First-principles data

## Tl3TiCl6 [#14]
r²SCAN+U+rVV10 shifted to the HSE06 gap results
refractive index extrapolated to infinite wavelength: 2.01
high-frequency dielectric constant ε_∞: 4.05
refractive index at 589 nm: 2.09
zero-frequency electronic birefringence Δn(0): 0.028
optical birefringence at 589 nm: 0.032
direct optical absorption onset E_onset at 1 μm⁻¹: 2.67 eV

## YAg2GaS4 [P1]
r²SCAN shifted to the HSE06 gap results
refractive index extrapolated to infinite wavelength: 2.48
high-frequency dielectric constant ε_∞: 6.17
refractive index at 589 nm: 2.67
zero-frequency electronic birefringence Δn(0): 0.081
optical birefringence at 589 nm: 0.126
direct optical absorption onset E_onset at 1 μm⁻¹: 2.33 eV

## RbNaSn2As2 [#156]
r²SCAN+rVV10 shifted to the HSE06 gap results
refractive index extrapolated to infinite wavelength: 3.16
high-frequency dielectric constant ε_∞: 10.0
refractive index at 589 nm: 3.94
zero-frequency electronic birefringence Δn(0): 0.300
optical birefringence at 589 nm: 1.193
direct optical absorption onset E_onset at 1 μm⁻¹: 1.15 eV

## KBiCdBr6 [P-31c]
r²SCAN shifted to the HSE06 gap+SOC results
refractive index extrapolated to infinite wavelength: 2.02
high-frequency dielectric constant ε_∞: 4.10
refractive index at 589 nm: 2.14
zero-frequency electronic birefringence Δn(0): 0.039
optical birefringence at 589 nm: 0.053
Abbe number V_d: 10

## NaPbBrF2 [P4mm]
r²SCAN shifted to the HSE06 gap results
refractive index extrapolated to infinite wavelength: 1.78
high-frequency dielectric constant ε_∞: 3.18
refractive index at 589 nm: 1.83
zero-frequency electronic birefringence Δn(0): 0.101
optical birefringence at 589 nm: 0.118
Abbe number V_d: 25

## Tl5AsS4Cl2 [#38]
r²SCAN+rVV10 shifted to the HSE06 gap results
refractive index extrapolated to infinite wavelength: 2.52
high-frequency dielectric constant ε_∞: 6.35
refractive index at 589 nm: 2.89
zero-frequency electronic birefringence Δn(0): 0.227
optical birefringence at 589 nm: 0.671
direct optical absorption onset E_onset at 1 μm⁻¹: 2.14 eV

## KNaCdO2 [#15]
r²SCAN shifted to the HSE06 gap results
refractive index extrapolated to infinite wavelength: 1.81
high-frequency dielectric constant ε_∞: 3.28
refractive index at 589 nm: 1.91
zero-frequency electronic birefringence Δn(0): 0.083
optical birefringence at 589 nm: 0.073
direct optical absorption onset E_onset at 1 μm⁻¹: 2.58 eV

## Na4CuAuP2 [#12]
r²SCAN shifted to the HSE06 gap results
refractive index extrapolated to infinite wavelength: 3.16
high-frequency dielectric constant ε_∞: 9.99
refractive index at 589 nm: 2.41
zero-frequency electronic birefringence Δn(0): 1.296
optical birefringence at 589 nm: 2.016
direct optical absorption onset E_onset at 1 μm⁻¹: 1.34 eV

## Tl2TeBr6 [#128]
r²SCAN+rVV10 shifted to the HSE06 gap results
refractive index extrapolated to infinite wavelength: 2.44
high-frequency dielectric constant ε_∞: 5.94
refractive index at 589 nm: 2.68
zero-frequency electronic birefringence Δn(0): 0.010
optical birefringence at 589 nm: 0.011
Abbe number V_d: 6.1

## CsDySnBr6 [P312]
r²SCAN+rVV10 shifted to the HSE06 gap results
refractive index extrapolated to infinite wavelength: 1.87
high-frequency dielectric constant ε_∞: 3.50
refractive index at 589 nm: 1.94
zero-frequency electronic birefringence Δn(0): 0.048
optical birefringence at 589 nm: 0.064
Abbe number V_d: 17

## W2O2(PO4)(P2O7) [#2]
r²SCAN+U shifted to the HSE06 gap results
refractive index extrapolated to infinite wavelength: 1.84
high-frequency dielectric constant ε_∞: 3.37
refractive index at 589 nm: 1.90
zero-frequency electronic birefringence Δn(0): 0.110
optical birefringence at 589 nm: 0.119
direct optical absorption onset E_onset at 1 μm⁻¹: 1.11 eV

## Sr8AsP3Cl4 [#166]
r²SCAN+rVV10 shifted to the HSE06 gap results
refractive index extrapolated to infinite wavelength: 2.26
high-frequency dielectric constant ε_∞: 5.12
refractive index at 589 nm: 2.58
zero-frequency electronic birefringence Δn(0): 0.019
optical birefringence at 589 nm: 0.150
direct optical absorption onset E_onset at 1 μm⁻¹: 2.26 eV

## CsLu5Se8 [#12]
r²SCAN+rVV10 shifted to the HSE06 gap results
refractive index extrapolated to infinite wavelength: 2.45
high-frequency dielectric constant ε_∞: 6.01
refractive index at 589 nm: 2.62
zero-frequency electronic birefringence Δn(0): 0.095
optical birefringence at 589 nm: 0.139
direct optical absorption onset E_onset at 1 μm⁻¹: 2.79 eV

## Cs2CaVCl6 [#225]
r²SCAN+U+rVV10 shifted to the HSE06 gap results
refractive index extrapolated to infinite wavelength: 1.72
high-frequency dielectric constant ε_∞: 2.97
refractive index at 589 nm: 1.74
Abbe number V_d: 46
direct optical absorption onset E_onset at 1 μm⁻¹: 5.25 eV
calculated absorption onset energy minus bandgap: 0.99 eV

## Ca2PtO4 [#65]
r²SCAN shifted to the HSE06 gap results
refractive index extrapolated to infinite wavelength: 2.02
high-frequency dielectric constant ε_∞: 4.08
refractive index at 589 nm: 2.08
zero-frequency electronic birefringence Δn(0): 0.235
optical birefringence at 589 nm: 0.268
Abbe number V_d: 24

## K2Li2TeSe [#99]
r²SCAN+rVV10 shifted to the HSE06 gap results
refractive index extrapolated to infinite wavelength: 2.05
high-frequency dielectric constant ε_∞: 4.19
refractive index at 589 nm: 2.15
zero-frequency electronic birefringence Δn(0): 0.013
optical birefringence at 589 nm: 0.017
Abbe number V_d: 14

## CuNiTeO6 [#102]
r²SCAN+U shifted to the HSE06 gap results
refractive index extrapolated to infinite wavelength: 3.12
high-frequency dielectric constant ε_∞: 9.71
refractive index at 589 nm: 4.55
zero-frequency electronic birefringence Δn(0): 0.337
optical birefringence at 589 nm: 0.675
direct optical absorption onset E_onset at 1 μm⁻¹: 1.50 eV

## RbTlHg2F8 [#10]
r²SCAN shifted to the HSE06 gap results
refractive index extrapolated to infinite wavelength: 1.65
high-frequency dielectric constant ε_∞: 2.71
refractive index at 589 nm: 1.67
zero-frequency electronic birefringence Δn(0): 0.097
optical birefringence at 589 nm: 0.101
Abbe number V_d: 34

## YbCoH3 [#221]
r²SCAN shifted to the HSE06 gap results
refractive index extrapolated to infinite wavelength: 2.81
high-frequency dielectric constant ε_∞: 7.87
refractive index at 589 nm: 3.09
direct optical absorption onset E_onset at 1 μm⁻¹: 2.74 eV
calculated absorption onset energy minus bandgap: 0.05 eV
direct optical absorption onset E_onset at 10 μm⁻¹: 2.83 eV

## RbTlHg2Se4 [I222]
r²SCAN+rVV10 shifted to the HSE06 gap results
refractive index extrapolated to infinite wavelength: 2.61
high-frequency dielectric constant ε_∞: 6.83
refractive index at 589 nm: 3.05
zero-frequency electronic birefringence Δn(0): 0.517
optical birefringence at 589 nm: 0.702
direct optical absorption onset E_onset at 1 μm⁻¹: 2.16 eV

## KLiNbBr6 [#15]
r²SCAN+rVV10 shifted to the HSE06 gap results
refractive index extrapolated to infinite wavelength: 1.95
high-frequency dielectric constant ε_∞: 3.79
refractive index at 589 nm: 1.93
zero-frequency electronic birefringence Δn(0): 0.037
optical birefringence at 589 nm: 0.035
direct optical absorption onset E_onset at 1 μm⁻¹: 1.50 eV

## Tl3CdMn2F9 [#164]
r²SCAN+U shifted to the HSE06 gap results
refractive index extrapolated to infinite wavelength: 1.77
high-frequency dielectric constant ε_∞: 3.14
refractive index at 589 nm: 1.80
zero-frequency electronic birefringence Δn(0): 0.001
optical birefringence at 589 nm: 0.001
Abbe number V_d: 33

## CuAu2InO6 [#15]
r²SCAN+rVV10 shifted to the HSE06 gap results
refractive index extrapolated to infinite wavelength: 2.61
high-frequency dielectric constant ε_∞: 6.81
refractive index at 589 nm: 3.24
zero-frequency electronic birefringence Δn(0): 0.617
optical birefringence at 589 nm: 0.954
direct optical absorption onset E_onset at 1 μm⁻¹: 2.10 eV

## Ca4SiI4 [#12]
r²SCAN+rVV10 shifted to the HSE06 gap results
refractive index extrapolated to infinite wavelength: 2.42
high-frequency dielectric constant ε_∞: 5.87
refractive index at 589 nm: 2.90
zero-frequency electronic birefringence Δn(0): 0.096
optical birefringence at 589 nm: 0.145
direct optical absorption onset E_onset at 1 μm⁻¹: 1.24 eV

## CaAlSnH [#156]
r²SCAN shifted to the HSE06 gap results
refractive index extrapolated to infinite wavelength: 3.60
high-frequency dielectric constant ε_∞: 12.9
refractive index at 589 nm: 4.88
zero-frequency electronic birefringence Δn(0): 0.449
optical birefringence at 589 nm: 0.919
direct optical absorption onset E_onset at 1 μm⁻¹: 1.66 eV

## CaCuPu2O8 [Cmmm]
r²SCAN shifted to the HSE06 gap results
refractive index extrapolated to infinite wavelength: 2.53
high-frequency dielectric constant ε_∞: 6.39
refractive index at 589 nm: 3.01
zero-frequency electronic birefringence Δn(0): 0.684
optical birefringence at 589 nm: 1.342
direct optical absorption onset E_onset at 1 μm⁻¹: 2.24 eV

## Co2MnPaO6 [P1]
r²SCAN+U shifted to the HSE06 gap results
refractive index extrapolated to infinite wavelength: 2.19
high-frequency dielectric constant ε_∞: 4.78
refractive index at 589 nm: 2.28
zero-frequency electronic birefringence Δn(0): 0.151
optical birefringence at 589 nm: 0.188
Abbe number V_d: 15

## Mn2InCr3Se8 [#166]
r²SCAN shifted to the HSE06 gap results
refractive index extrapolated to infinite wavelength: 2.99
high-frequency dielectric constant ε_∞: 8.97
refractive index at 589 nm: 3.77
zero-frequency electronic birefringence Δn(0): 0.013
optical birefringence at 589 nm: 0.016
direct optical absorption onset E_onset at 1 μm⁻¹: 1.68 eV

## Ca4O3F2 [#12]
r²SCAN shifted to the HSE06 gap results
refractive index extrapolated to infinite wavelength: 1.66
high-frequency dielectric constant ε_∞: 2.77
refractive index at 589 nm: 1.68
zero-frequency electronic birefringence Δn(0): 0.026
optical birefringence at 589 nm: 0.027
Abbe number V_d: 45

## Ag2CoF4 [#61]
r²SCAN+U shifted to the HSE06 gap results
refractive index extrapolated to infinite wavelength: 1.73
high-frequency dielectric constant ε_∞: 2.99
refractive index at 589 nm: 1.77
zero-frequency electronic birefringence Δn(0): 0.002
optical birefringence at 589 nm: 0.002
direct optical absorption onset E_onset at 1 μm⁻¹: 3.18 eV

## RbKSn2Br6 [#146]
r²SCAN+rVV10 shifted to the HSE06 gap results
refractive index extrapolated to infinite wavelength: 2.07
high-frequency dielectric constant ε_∞: 4.29
refractive index at 589 nm: 2.24
zero-frequency electronic birefringence Δn(0): 0.074
optical birefringence at 589 nm: 0.102
Abbe number V_d: 6.6

## Gd2Ti2O7 [Fd-3m]
r²SCAN shifted to the HSE06 gap results
refractive index extrapolated to infinite wavelength: 2.22
high-frequency dielectric constant ε_∞: 4.93
refractive index at 589 nm: 2.29
Abbe number V_d: 24
direct optical absorption onset E_onset at 1 μm⁻¹: 4.52 eV
calculated absorption onset energy minus bandgap: 0.10 eV
observed: Gd2Ti2O7 (Fd-3m): refractive index 2.34 (film, approximate)